We ran PBEsol on BaCoLaSe4 (I4mm) and found that its volume per atom is 25 Å3/atom.